Calculated properties

PBE gives SnSi2Ge3 [No. 156] (under biaxial strain of -0.8% in the (11-20) plane) an average volume per atom of 24 Å3/atom.

revTPSS predicts that HfZr2N3 [No. 71] (under biaxial strain of +2% in the (100) plane) has a mean density of states in a window of roughly ±0.2 eV centred on EF of 0.327 states/eV per atom.

PBE+D3 predicts that MgZn4Se5 [No. 160] has a hole effective mass (harmonic mean over directions) of 0.295 m₀.

PBE+D3(BJ) gives HfSn3Se8 [P-3m1] (-2.4% biaxial strain in the (0001) plane) a cell parameter a of 7.454 Å, a unit cell dimension c of 6.167 Å, a density of 6.527 g cm⁻³, an average nearest-neighbor distance of 2.680 Å, a d_min(Sn–first shell) of 2.689 Å and a maximum first-shell Sn–neighbour separation r_max of 2.722 Å.

PBE+D3(BJ) predicts that InSb3S6 [R3m] has a cell parameter a of 3.868 Å, a unit cell dimension c of 53.80 Å, a density of 4.806 g cm⁻³, an average nearest-neighbor distance of 2.670 Å, a d_min(Sb–first shell) of 2.649 Å and a maximum first-shell Sb–neighbour separation r_max of 2.875 Å.

In experiments on In (phase not stated), the band gap is 0 eV (a metal, no gap). TPSS gives fcc indium a calculated bandgap of 0.0 eV.

PBEsol predicts that cadmium chromate (CdCrO4) [No. 141] (remark: doubtful: the cell is unstable against strain in DFT) has an elastic constant C11 of 177.0 GPa, an elastic constant C12 of 55.49 GPa, an elastic constant C13 of 83.10 GPa, an elastic constant C33 of 156.7 GPa and an elastic constant C44 of -100.5 GPa.

LDA gives Sr2HfMnO6 [No. 87] (remark: doubtful) a hole effective mass (harmonic mean over directions) of 2.928 m₀.